[r2SCAN with HSE06's opening] amorphous SiO2/largely crystalline HfO2 with an oxide layer whose cations are 75% P and 25% Al (remark: a learned potential made the glass): calculated slab band-gap energy = 4.872 eV
[r2SCAN+rVV10 with HSE06 band edges] P-4m2 HgCdTe2(001) [zincblende (100)] on P-3m1 La2O3(0001): valence band lineup (film measured from the substrate) = 1.76 eV, conduction band lineup (film measured from the substrate) = -3.08 eV
[r2SCAN+rVV10] tetragonal CuPN2 (101) covered by cubic PrCd (100): shortest nearest-neighbor distance across the interface = 2.33 Å, interface dipole = -1.74 eV
[r2SCAN+rVV10] SiO2 (001) (P41212) covered by orthorhombic ZrSi2 (010): shortest nearest-neighbor distance across the interface = 1.99 Å
[r2SCAN+rVV10 with HSE06 band edges] Pnma SrCaSi(001) on R-3m Sr3V2O8(0001): valence band lineup (film measured from the substrate) = 4.65 eV, conduction band lineup (film measured from the substrate) = 0.25 eV
[r2SCAN+rVV10] tetragonal BaMoO4 (001) covered by tetragonal Ga2AsP (001) [zincblende (100)]: work of separation W_sep = 0.83 J m-2, shortest nearest-neighbor distance across the interface = 2.10 Å, interface dipole = 1.61 eV
[r2SCAN+rVV10] rhombohedral Sr2NI (10-14) covered by cubic InTe (110): shortest nearest-neighbor distance across the interface = 2.12 Å, interface dipole = 1.14 eV
[r2SCAN+rVV10] hexagonal WSe2 (0001) covered by rhombohedral MgAl2Se4 (0001): work of separation W_sep = 0.25 J m-2, shortest nearest-neighbor distance across the interface = 3.67 Å, interface dipole = -0.07 eV
[r2SCAN with HSE06 band edges] NbO contact to c-BN (110) (remark: this method failed its lab check): φ_Bn = 4.08 eV, φ_Bp = 1.70 eV
[r2SCAN] amorphous SiO2/largely crystalline HfO2 with an oxide layer whose cations are 75% Mg and 25% Ba (remark: a learned potential made the glass): threshold-voltage change (ΔV_TH) = -0.705 V, extra thickness = 1.867 Å, per-cation energy referenced to the corresponding crystalline oxide = -0.422 eV
[r2SCAN+rVV10] rhombohedral KErS2 (0001) covered by hexagonal MoTe2 (0001): work of separation W_sep = 0.24 J m-2, shortest nearest-neighbor distance across the interface = 3.47 Å, interface dipole = 2.15 eV
[r2SCAN+rVV10] cubic YH2 (111) covered by orthorhombic NiSi (011): work of separation W_sep = 2.21 J m-2, shortest nearest-neighbor distance across the interface = 1.77 Å, junction contact potential = 1.99 eV